{"compound": "Hf4C3N", "space_group": "Pm-3m", "method": "revTPSS", "DOS near EF (about ±0.4 eV) [states/eV per atom]": 0.192}
{"compound": "Ag3Au", "space_group": "P-6m2", "system": "neutral gold vacancy, 36 atoms/cell", "method": "DFT (PBEsol)", "DOS near EF (about ±0.4 eV) [states/eV per atom]": 0.310}
{"compound": "Al12Mo", "space_group": "Im-3", "system": "neutral hydrogen at an interstitial site, 26 atoms/cell", "method": "DFT (PBE)", "DOS near EF (about ±0.4 eV) [states/eV per atom]": 0.303}
{"compound": "WHfO4", "space_group": "Pc", "method": "AM05", "DOS near EF (about ±0.4 eV) [states/eV per atom]": 0.360}
{"compound": "CoNiSi4", "space_group": "C2/m", "method": "DFT (LDA)", "DOS near EF (about ±0.4 eV) [states/eV per atom]": 0.203}
{"compound": "GaRhLi2", "space_group": "F-43m", "system": "rhodium-site iridium, sublattice concentration 1/8", "method": "DFT (PBE)", "DOS near EF (about ±0.4 eV) [states/eV per atom]": 0.324}
{"compound": "Fe", "space_group": "Fm-3m", "method": "DFT (PBEsol)", "remark": "doubtful: the k-mesh, or the interpolation on it, may be too coarse", "DOS near EF (about ±0.4 eV) [states/eV per atom]": 1.648, "spin polarization near EF [%]": -0.72, "largest single-site spin moment (m_max) [μB]": 0.059, "expt.": "Fe (γ (fcc)): ordered moment = 0.7 μB (for Fe, precipitates in fcc copper, 1.5-4.6 K, neutron diffraction)"}
{"compound": "SnO", "system": "oxygen-site fluorine in a sheet, 25% F doping", "method": "DFT (LDA)", "DOS near EF (about ±0.4 eV) [states/eV per atom]": 0.388}